Task: estimate the PBEsol result for the Ta-Nb-Pt compound TaNbPt<sub>8</sub> (P4/m, No. 83).
Answer: mean density of states in a window of roughly ±0.4 eV centred on E<sub>F</sub> 0.985 states/eV per atom, Voigt–Reuss–Hill shear modulus 106.0 GPa, aggregate Young's modulus Y (VRH) 282.8 GPa, highest zone-center phonon frequency of the computed cell 194.7 cm-1, ΔE<sub>mix</sub> vs. I4/m TaPt<sub>4</sub> and I4/m NbPt<sub>4</sub> -0.367 meV atom⁻¹ and isotropic Poisson ratio (VRH) 0.333

Q: What does GFN1-xTB (tight binding) give for the rhenium molybdenum selenide ReMo<sub>3</sub>Se<sub>8</sub> (P-6m2, No. 187) (remark: doubtful: it relaxed to a cell whose proportions differ from the given one's by over 8%)?
A: The mean density of states in a window of roughly ±0.4 eV centred on E<sub>F</sub> is 0.319 states/eV per atom.

Task: estimate the LDA result for the lead tin oxide Pb<sub>3</sub>SnO (Pm-3m, No. 221).
Answer: mean density of states in a window of roughly ±0.4 eV centred on E<sub>F</sub> 0.293 states/eV per atom

Task: estimate the PBEsol result for the Ta-Rh-In compound Ta<sub>2</sub>Rh<sub>2</sub>In (I4/mmm, No. 139).
Answer: mean density of states in a window of roughly ±0.4 eV centred on E<sub>F</sub> 0.683 states/eV per atom

Q: What does HSE06+D3(BJ) give for NbSSe (Pm, No. 6)?
A: The mean density of states in a window of roughly ±0.4 eV centred on E<sub>F</sub> is 0.486 states/eV per atom.

Q: What does PBEsol give for AgAuGa<sub>4</sub>In<sub>2</sub>La<sub>2</sub> (C2, No. 5)?
A: The mean density of states in a window of roughly ±0.4 eV centred on E<sub>F</sub> is 0.319 states/eV per atom, the Voigt–Reuss–Hill shear modulus is 34.53 GPa, the aggregate Young's modulus Y (VRH) is 90.63 GPa, the highest zone-center phonon frequency of the computed cell is 232.8 cm-1, the ΔE<sub>mix</sub> vs. Imm2 LaAuInGa<sub>2</sub> and Imm2 LaAgInGa<sub>2</sub> is 1.333 meV atom⁻¹ and the isotropic Poisson ratio (VRH) is 0.312.

Q: What does PBEsol+SOC give for the praseodymium manganese silicide PrMn<sub>2</sub>Si<sub>2</sub> (I4/mmm, No. 139)?
A: The mean density of states in a window of roughly ±0.4 eV centred on E<sub>F</sub> is 1.639 states/eV per atom, the maximum spin magnetic moment on a single atom is 1.645 Bohr magnetons and the max. abs. orbital moment on a single atom is 1.412 Bohr magnetons.

Task: estimate the rev-vdW-DF2 result for 3R-NbS<sub>2</sub>.
Answer: mean density of states in a window of roughly ±0.4 eV centred on E<sub>F</sub> 0.728 states/eV per atom

Task: estimate the optPBE-vdW result for Pt4Pd4MgCd (C2/m).
Answer: mean density of states in a window of roughly ±0.4 eV centred on E<sub>F</sub> 1.073 states/eV per atom

Q: What does PBEsol give for the Al-Sn-Cu compound AlSnCu (Ima2, No. 46)?
A: The mean density of states in a window of roughly ±0.4 eV centred on E<sub>F</sub> is 0.327 states/eV per atom, the highest zone-center phonon frequency of the computed cell is 234.2 cm-1 and the ΔE<sub>mix</sub> vs. I4/mcm Al<sub>2</sub>Cu and I4/mcm Sn<sub>2</sub>Cu is 47.08 meV atom⁻¹.

Task: estimate the HSE06 result for the Pt-Sn-Pb compound Pt<sub>3</sub>Sn<sub>2</sub>Pb (R32, No. 155).
Answer: mean density of states in a window of roughly ±0.4 eV centred on E<sub>F</sub> 0.330 states/eV per atom

Q: What does LDA give for ScTi5W2Zn4 (I4/mmm)?
A: The mean density of states in a window of roughly ±0.4 eV centred on E<sub>F</sub> is 0.968 states/eV per atom, the spin polarization near E<sub>F</sub> is -0.67 % and the maximum spin magnetic moment on a single atom is 0.297 Bohr magnetons.